First-principles data

[MACE-MPA-0 (machine-learned potential)] tetragonal LaFeIrSi2 [#119]: lowest Γ-point phonon frequency excluding acoustic modes (imaginary reported as negative) = 109.5 1/cm
[HSE06] hexagonal Mo4InC2As [#187]: average DOS within approximately ±0.2 eV of the Fermi level = 0.474 states/eV per atom
[r2SCAN+SOC] hexagonal NiSn [#194], -0.75% uniaxial strain along [0001]: calculated energy gap = 0.00 eV
[PBEsol] hexagonal Y3Al4Ge2 [#189]: formation enthalpy = -0.64 eV/atom
[r²SCAN] trigonal KLiPdCl6 [#149], -1.6% biaxial strain in the (11-20) plane: static dielectric constant ε_0 = 5.8
[BLYP+D3] monoclinic Cs4H4TeS3 [#8]: formation enthalpy = -0.94 eV/atom
[HISS] monoclinic Cu2CoCrO4 [#12]: V/N = 10.3 Å³/atom
[PBEsol] orthorhombic V5Pd [#65], at 3 GPa: V/N = 13.0 Å³/atom